Computed values

| Crystal | Case | Method | Remark | C IAO charge (ground state) [e] |
|---|---|---|---|---|
| SiO2/4H-SiC(1-100) | C atom (bonded to 4 Si at 1.84 to 1.91 Å; 3.2 Å from the defect's centre; 1.9 Å into the 4H-SiC from the interface) at a C vacancy (charge -2; 3.7 Å into the 4H-SiC from the interface) in a stack | HSE | one small model of the interface | -1.08 |